Calculated properties

- Ga1 Pd2 Pt1 (Fmmm): r2SCAN density 13.32 g/cm³, mean distance to the nearest neighbour 2.563 Å, lattice constant a 7.452 Å, lattice constant b 7.734 Å, lattice constant c 8.266 Å, mean distance from the Ga site to its 12 nearest neighbours 2.779 Å
- Ag4 V1 (C2/m): PBEsol density 9.840 g/cm³, mean distance to the nearest neighbour 2.819 Å, lattice constant a 8.991 Å, lattice constant b 4.005 Å, lattice constant c 6.367 Å, β of the conventional cell 134.8 °
- Pt5 W1 (P4/mmm): r2SCAN density 20.88 g/cm³, mean distance to the nearest neighbour 2.752 Å, lattice constant a 2.765 Å, lattice constant c 12.06 Å, mean distance from the W site to its 12 nearest neighbours 2.748 Å
- Si4 Sn1 (I4_1/amd): r2SCAN density 3.374 g/cm³, mean distance to the nearest neighbour 2.420 Å, lattice constant a 3.997 Å, lattice constant c 28.48 Å, mean distance from the Sn site to its 4 nearest neighbours 2.555 Å
- Ag1 Sc1 Zn6 (Cmmm), Cmmm ordering: r2SCAN density 7.172 g/cm³, mean distance to the nearest neighbour 2.737 Å, lattice constant a 5.702 Å, lattice constant b 16.62 Å, lattice constant c 7.988 Å
- Ag2 Fe1 Ni1 (P4mm): PBEsol density 9.912 g/cm³, mean distance to the nearest neighbour 2.555 Å, lattice constant a 2.740 Å, lattice constant c 7.369 Å, mean distance from the Ag site to its 12 nearest neighbours 2.784 Å
- Cu2 Se3 Si1 (Cm), ordered Cm structure with 50% unlike-atom pairs: r2SCAN density 5.181 g/cm³, mean distance to the nearest neighbour 2.312 Å, lattice constant a 6.796 Å, lattice constant b 11.73 Å, lattice constant c 6.698 Å, β of the conventional cell 109.7 ° [experimental value: Cu2 Se3 Si1 (β, monoclinic, Cc): density = 5.237 g/cm³ (X-ray density)]
- InGa4N5 (Cm): HSE06 density 6.359 g/cm³, mean distance to the nearest neighbour 1.962 Å, lattice constant a 10.77 Å, lattice constant b 3.240 Å, lattice constant c 7.966 Å, β of the conventional cell 119.4 °
- Ag1 Te2 Y1 (C2/m): r2SCAN density 6.021 g/cm³, mean distance to the nearest neighbour 2.881 Å, lattice constant a 16.44 Å, lattice constant b 4.450 Å, lattice constant c 7.660 Å, β of the conventional cell 117.2 ° [experimental value: Ag1 Te2 Y1 (trigonal, CuScS2 type, P3m1): density = 6.6 g/cm³ (X-ray)]
- Ir1 Nb4 Ti5 (P4/mmm): PBEsol density 8.196 g/cm³, mean distance to the nearest neighbour 2.752 Å, lattice constant a 3.138 Å, lattice constant c 16.53 Å, mean distance from the Nb site to its 8 nearest neighbours 2.785 Å
- Ag2 Ca1 Li2 P2 (R-3m): r2SCAN density 4.509 g/cm³, mean distance to the nearest neighbour 2.603 Å, lattice constant a 4.313 Å, lattice constant c 22.74 Å, mean distance from the P site to its 10 nearest neighbours 2.784 Å
- Ag1 Cu1 S2 (P2_1/c): r2SCAN density 5.446 g/cm³, mean distance to the nearest neighbour 2.303 Å, lattice constant a 5.965 Å, lattice constant c 6.025 Å, β of the conventional cell 105.4 °, mean distance from the S site to its 3 nearest neighbours 2.348 Å
- As3 Hf1 Sc2 (I4/mmm): r2SCAN density 6.777 g/cm³, mean distance to the nearest neighbour 2.708 Å, lattice constant a 3.849 Å, lattice constant c 16.32 Å, mean distance from the Hf site to its 6 nearest neighbours 2.713 Å
- c-Hf3N4, -1.5% equibiaxial strain in (110): HSE06 density 13.33 g/cm³, mean distance to the nearest neighbour 2.179 Å, shortest distance from Hf to its first shell of neighbours 2.172 Å, longest distance from Hf to its first shell of neighbours 2.509 Å, strain normal to the (110) plane 1.238 % [experimental value: unstrained Hf3N4 (cubic (c-Hf3N4), I-43d): density = 13.06 g/cm³]
- Bi2 Cu2 O7 (C2/m): r2SCAN density 6.784 g/cm³, mean distance to the nearest neighbour 1.999 Å, lattice constant a 6.666 Å, lattice constant b 9.061 Å, lattice constant c 5.340 Å, β of the conventional cell 94.31 °
- VTe (Cmcm): PBEsol density 7.181 g/cm³, mean distance to the nearest neighbour 2.755 Å, lattice constant a 4.191 Å, lattice constant b 7.187 Å, lattice constant c 5.482 Å, mean distance from the Te site to its 6 nearest neighbours 2.771 Å